DFT results

r2SCAN run on Σ37 (610)[001] symmetric tilt grain boundary in CsCl-type RuAl finished: minimum Al-Al internuclear distance = 2.60 Å, closest Al-Ru approach = 2.46 Å, minimum Ru-Ru internuclear distance = 2.35 Å
r2SCAN run on Σ51 (117)[1-10] symmetric tilt grain boundary in fcc Al finished: minimum Al-Al internuclear distance = 2.68 Å
r2SCAN run on Σ75 (7-51)[11-2] symmetric tilt grain boundary in CsCl-type IrAl finished: minimum Al-Al internuclear distance = 2.72 Å, closest Al-Ir approach = 2.36 Å, minimum Ir-Ir internuclear distance = 2.50 Å
r2SCAN run on Σ19 (116)[1-10] symmetric tilt grain boundary in CsCl-type NiAl finished: minimum Al-Al internuclear distance = 2.57 Å, closest Al-Ni approach = 2.31 Å, minimum Ni-Ni internuclear distance = 2.52 Å
r2SCAN run on (103)[010] symmetric tilt grain boundary in θ-CuAl2 (remark: may include another fault beside the boundary) finished: minimum Al-Al internuclear distance = 2.62 Å, closest Al-Cu approach = 2.38 Å, minimum Cu-Cu internuclear distance = 2.39 Å
r2SCAN run on Σ83 (735)[11-2] symmetric tilt grain boundary in CsCl-type RhAl finished: minimum Al-Al internuclear distance = 2.50 Å, closest Al-Rh approach = 2.34 Å, minimum Rh-Rh internuclear distance = 2.69 Å
r2SCAN run on the Σ15 (5-12)[11-2] symmetric tilt grain boundary in L12 Al3Sc finished: minimum Al-Al internuclear distance = 2.44 Å, closest Al-Sc approach = 2.73 Å, minimum Sc-Sc internuclear distance = 2.93 Å
r2SCAN run on (02-21) twin boundary in corundum Al2O3 finished: distance of closest approach between Al atoms = 2.60 Å, minimum Al–O interatomic distance = 1.76 Å, distance of closest approach between O atoms = 2.45 Å
rev-vdW-DF2 run on WAl12 (space group Im-3) finished: closest Al–Al separation = 2.784 Å, d_min(Al-W) = 2.734 Å
r2SCAN run on Al at the Σ27 (115)[1-10] symmetric tilt grain boundary in fcc Cu, substituting for Cu, 3.01 solute atoms per nm² (remark: may depend on the cell's size) finished: minimum Al-Al internuclear distance = 2.53 Å, closest Al-Cu approach = 2.59 Å, GB expansion along the plane normal, referenced to the clean GB = 0.04 Å
rev-vdW-DF2 run on η2-CuAl (space group C2/m) finished: closest Al–Al separation = 2.874 Å, d_min(Al-Cu) = 2.394 Å, closest Cu–Cu separation = 2.555 Å